formula	symmetry	system	method	result
Na₃Mg₂SbO₆	C2/m, No. 12	-	r²SCAN	ρ_calc 4.23 g/cc; signed distance to the hull of all other phases (positive above) -39 meV atom⁻¹; E_coh per atom 4.44 eV atom⁻¹
LaCoGe	P4/nmm	no spin	r²SCAN	ρ_calc 7.27 g/cc; E_coh per atom 4.71 eV atom⁻¹; N(E_F) 0.725 per eV per atom